Computed values

Calculations on an aluminum atom occupying a germanium lattice site in A15 Cr3Ge (1 in every 8 substituted) with HSE06 yield a DOS within ~0.4 eV of EF of 0.524 states/eV per atom. With PBEsol, we obtain for an iridium atom occupying a cobalt lattice site (next to 8 Co, 2 Nb and 2 W) in TiNbWCo9 (space group Amm2) (1 in every 18 substituted) (remark: doubtful: it relaxed to a cell whose proportions differ from the given one's by over 8%) a DOS within ~0.4 eV of EF of 1.030 states/eV per atom. With PBEsol, we obtain for a titanium atom occupying a tantalum lattice site in TaWCo9Cu (space group R3m) (1 in every 4 substituted) a DOS within ~0.4 eV of EF of 1.083 states/eV per atom, a near-EF spin polarization of -44.32 %, a total spin magnetic moment of the cell of 33.59 μ_B and a largest atomic spin magnetic moment of 1.351 μ_B. With revTPSS, we obtain for ordered LaYAl0.5Ga1.5 (space group P-4m2) a DOS within ~0.4 eV of EF of 0.524 states/eV per atom. With r2SCAN, we obtain for a neutral N vacancy (next to 6 Ta) in Ta3V2CN4 (space group P-6m2) (40-atom cell) a DOS within ~0.4 eV of EF of 0.334 states/eV per atom. With PBEsol, we obtain for a gold atom occupying a zinc lattice site (next to 2 Ag, 2 Ti and 8 Zn) in TiAgZn6 (space group P4/mmm) (1 in every 24 substituted) a DOS within ~0.4 eV of EF of 0.370 states/eV per atom. With PBEsol, we obtain for a hafnium atom occupying a niobium lattice site in ordered Ta0.5Nb0.5 (space group Fd-3m) (1 in every 16 substituted) a DOS within ~0.4 eV of EF of 1.380 states/eV per atom. Calculations on Hf8Co4SnSb3 (space group Cm) with r2SCAN yield a DOS within ~0.4 eV of EF of 0.620 states/eV per atom and an energy relative to the composition-weighted average of Hf2CoSn and Hf2CoSb in their P21/m forms of 0.229 meV per atom. With PBEsol, we obtain for Ba8Ir4CuAu3 (space group R3m) a DOS within ~0.4 eV of EF of 0.724 states/eV per atom and an energy relative to the composition-weighted average of Ba2IrCu and Ba2IrAu in their R3m forms of 0.101 meV per atom. With HSE06, we obtain for Ni substituting for Pd in La2PdGe2 (space group C2/m) (1 in 6) a DOS within ~0.4 eV of EF of 0.422 states/eV per atom. Calculations on a neutral lanthanum self-interstitial in La3TlC (space group Pm-3m) (35 atoms per supercell) with WC yield a DOS within ~0.4 eV of EF of 0.705 states/eV per atom. Calculations on Zr3CN2 (space group P-6m2) with optB86b-vdW (remark: doubtful: the average over energy may be far from the value at the Fermi level itself, and can even change the other way) yield a DOS within ~0.4 eV of EF of 0.266 states/eV per atom. With r²SCAN+SOC, we obtain for an antimony substitutional (14-fold site) in delta-elemental chromium (1 in every 32 substituted) a DOS within ~0.4 eV of EF of 0.757 states/eV per atom. With vdW-DF3-opt2, we obtain for a lanthanum atom occupying a strontium lattice site (next to 6 Ba and 8 Sr) in Ba3Sr4 (space group I4/mmm) (1 in every 20 substituted) a DOS within ~0.4 eV of EF of 1.505 states/eV per atom. Calculations on a neutral vacant vanadium site (site 1 of 3) in TiV3In2C2 (space group P3m1) (32 atoms per supercell) with r2SCAN yield a DOS within ~0.4 eV of EF of 0.574 states/eV per atom. Calculations on Si substituting for Al (site 2 of 5) in MgLa2Al7 (space group P-4m2) (1 in 28) with r²SCAN+SOC yield a DOS within ~0.4 eV of EF of 0.445 states/eV per atom.